{"formula": "CSi9", "sg": "I-4m2", "xc": "GGA-PBE", "remark": "doubtful", "average DOS within approximately ±0.2 eV of the Fermi level [states/eV per atom]": 0.037}
{"formula": "BaCuZrO4", "sg": "I4mm", "xc": "r²SCAN", "remark": "doubtful", "average DOS within approximately ±0.2 eV of the Fermi level [states/eV per atom]": 0.093}